| Compound | Space group | System | Theory | Remark | Result |
|---|---|---|---|---|---|
| V₂CrMn | Fm3̄m | - | MS-PBEl | - | electronic density of states near the Fermi level (within about 0.4 eV) 0.651 states/eV per atom |
| β-Mn-type Mo₃Al₂C | - | substitutional In impurity at the Al site (In_Al), 1 out of 8 | LDA | - | electronic density of states near the Fermi level (within about 0.4 eV) 0.662 states/eV per atom |
| ZrNi₈Zn₃ | P3m1 | substitutional Al impurity at the Zn site (Al_Zn) (next to 12 Ni, 1 Zn and 3 Zr), 1 out of 9 | r²SCAN+SOC | - | electronic density of states near the Fermi level (within about 0.4 eV) 0.946 states/eV per atom |
| hcp metallic silver | - | substitutional Li impurity (Li_Ag), doped with 6.25% lithium | optPBE-vdW | - | electronic density of states near the Fermi level (within about 0.4 eV) 0.287 states/eV per atom |
| YCuSi | P6̄m2 | - | vdW-DF-cx | - | electronic density of states near the Fermi level (within about 0.4 eV) 0.616 states/eV per atom |
| AuAg₃In₂ | P3m1 | - | r²SCAN+SOC | - | electronic density of states near the Fermi level (within about 0.4 eV) 0.307 states/eV per atom |
| Pd₇Cu | Fm3̄m | - | TM | doubtful | electronic density of states near the Fermi level (within about 0.4 eV) 1.400 states/eV per atom |
| V₁₁Fe | C2/m | - | TASK | - | electronic density of states near the Fermi level (within about 0.4 eV) 1.248 states/eV per atom |
| HfTiNbSi₆ | Cm | neutral Si vacancy (V_Si) (next to 4 Hf, 4 Si and 1 Ti), 36 atoms per supercell | HSE06 | - | electronic density of states near the Fermi level (within about 0.4 eV) 0.439 states/eV per atom |
| Sr₅Pb₃F | Fmmm | substitutional O impurity at the F site (O_F), 1 out of 4 | r²SCAN+rVV10 | - | electronic density of states near the Fermi level (within about 0.4 eV) 0.584 states/eV per atom |
| Hf3Si | I4/mmm | neutral Hf vacancy (site 1 of 2), 36-atom cell | r2SCAN | - | electronic density of states near the Fermi level (within about 0.4 eV) 0.750 states/eV per atom |
| IrRhNiAl₃ | P3m1 | neutral Ir vacancy (V_Ir), 36 atoms per supercell | SOGGA | - | electronic density of states near the Fermi level (within about 0.4 eV) 0.449 states/eV per atom |
| NbMnAu2 | P4/mmm | neutral Au-on-Mn antisite, 32-atom cell | PBEsol | - | electronic density of states near the Fermi level (within about 0.4 eV) 0.702 states/eV per atom; spin polarization around the Fermi energy -2.42 %; total magnetic moment per cell 4.471 μ_B; maximum site-projected spin moment 3.844 μ_B |
| TiTa₂V₃C₃ | P3m1 | - | r2SCAN | - | electronic density of states near the Fermi level (within about 0.4 eV) 0.552 states/eV per atom |
| PtPd₃P | C2/m | substitutional Ag impurity at the Pt site (Ag_Pt), 1 out of 6 | r2SCAN | - | electronic density of states near the Fermi level (within about 0.4 eV) 0.406 states/eV per atom |
| La₂PtSi₂ | C2/m | neutral Pt vacancy (V_Pt), 30 atoms per supercell | PBEsol | - | electronic density of states near the Fermi level (within about 0.4 eV) 0.694 states/eV per atom |